First-principles data

PET-OMAD-S (machine-learned potential) predicts that Sc3RuIr2In3 in P-62m has an energy of formation of -0.58 eV/atom.

MACE-MPA-0 (machine-learned potential) gives Pt2RuNiSi4 in Pm a bulk modulus of 189 GPa.